DFT results

1. TiTaCN (R3m): hybrid DFT (HSE06) (remark: doubtful: it includes the strain energy of another functional's geometry) heat of formation -1.22 eV/atom
2. Co₂BaB₂ (No. 139): MACE-MPA-0 (machine-learned potential) heat of formation -0.23 eV/atom
3. CdBe₂Se₃ (No. 43): PET-OMAD-S+D3(BJ) (machine-learned potential) heat of formation -0.64 eV/atom
4. MgCa₃B₁₆ (No. 6): MACE-MPA-0 (machine-learned potential) heat of formation -0.19 eV/atom
5. Mg2ZnAl3Sb3Te3 (Cm): DFT-PBEsol heat of formation -0.36 eV/atom
6. AlRh₅Mg₂B₂ (No. 127): hybrid DFT (HSE06) heat of formation -0.92 eV/atom
7. Zr5Fe4Co (P4/mmm): PET-OMat-S (machine-learned potential) heat of formation -0.24 eV/atom
8. BiCaSrKO₅ (No. 44): MACE-MPA-0 (machine-learned potential) heat of formation -2.06 eV/atom